parallel bilayer of ZrSe2 on GaSe with its upper layer shifted 5/12 of the cell's long diagonal from AbbA AbC stacking, sites lettered from the bottom, anions in capitals, strained to a common lattice, AbbA BcA is at 1/3; r2SCAN+rVV10 (remark: not checked against measurements); relative energy (AbbA BcA stacking taken as zero): 9.98 meV per unit cell; interlayer spacing d (between the facing atomic planes): 3.249 Å; out-of-plane potential difference (top minus bottom, in vacuum): -85.5 mV